Calculated properties

Within TASK on r2SCAN geometries, ZnO (P63mc) with Mo on 1.39% of the Zn sites (5.9×10²⁰ cm⁻³) (periodic array of neutral dopants, at the undoped r2SCAN lattice, site symmetry 3m, no spin-orbit coupling) (remark: not checked against measurements) is found to have a calculated centre of gravity of the majority-spin impurity band in the band gap above the top of the valence band of 1.00 eV, a calculated offset from the valence band maximum to the bottom of the majority-spin in-gap dopant band of 1.00 eV, a calculated majority-spin in-gap impurity band maximum above the valence band edge of 1.01 eV, a fractional occupation of the majority-spin impurity band in the band gap of 100 %, a weight of the majority-spin in-gap impurity states on the Mo site of 70 % and a proportion of the impurity-induced majority-spin gap states on the molybdenum atom's nearest neighbours of 19 %.
(La, P) co-doped monoclinic Hf₀.₅Zr₀.₅O₂ (P21/c) with 3.12% La and 3.12% P on the cation sites (stress-free, one quasi-random Hf15Zr15LaPO64 cell) was studied in PBEsol, where its mean static dielectric constant at fixed strain equals 20.2, its minimum principal static dielectric constant (clamped, constant strain) equals 17.0, its intermediate principal static dielectric constant at constant strain equals 21.0 and its highest principal static relative permittivity at constant strain equals 22.5.